DFT results

When tetragonal BiPt₅Pd (P4/mmm, no. 123) is calculated with DFT (r2SCAN), the colour CIELAB (L*) is 86, the colour CIELAB (a*) is 0.00, the colour CIELAB (b*) is 5 and the colour CIELAB (C*) is 5. We ran DFT (r2SCAN) on tetragonal PtSmSi (I4₁md, no. 109) and found that its colour CIELAB (L*) is 76, its colour CIELAB (a*) is 0.00, its colour CIELAB (b*) is 16 and its colour CIELAB (C*) is 16.